Calculated properties

Task: estimate the r²SCAN result for monoclinic Pb₆Sc₇Hf₈N₁₂(001) surface (space group C2/m, #12).
Answer: surface energy per unit area 0.13 J/m²

Q: What does r²SCAN+rVV10 give for rhombohedral CsRh₄Ge₃(0001) surface (space group R3̄m, #166)?
A: The surface energy per unit area is 0.53 J/m².